Computed values

Compound & Case & Functional & Remark & E$_{c}$ − ε(0/-) [eV] & E$_{c}$ − ε(-/2-) [eV] & Acceptor ionization energy (0/-) [eV] & ε(-/2-) − E$_{v}$ [eV] \\
\hline
O at an interstitial site in low-density amorphous InGaZnO$_{4}$, ρ = 5.24 g cm⁻³ & where at net charge 0 the defect is a peroxide dumbbell, its two O ends bound to In at 2.15/2.43 Å and 2.15/2.23 Å respectively & DD-PBE0 & a learned potential made the glass; not checked against measurements, and a related check on crystals missed; a single hole may be bound too weakly; one site in one model; includes a lasting rearrangement of the glass & 1.07 & 2.08 & 2.77 & 1.76 \\